Calculated properties

rev-vdW-DF2 gives the band of the Si-O stretch of OH bonded to Mg and Si (one mode per cell) at the reacting site after the step Mg-O-H* + Hf(NMe2)4 → Mg-O-Hf(NMe2)3* + HNMe2 (earlier: MgCp2 binds at O-H and loses Cp as CpH, then H2O replaces the grafted group's Cp with OH, releasing CpH) on α-cristobalite SiO$_2$(101) with a single-silanol density of 4.9 nm⁻² (cell covering 1.6 square nanometres) (remark: not checked against measurements; the product may have lower forms) an out-of-plane IR intensity per cell of 57 km/mol.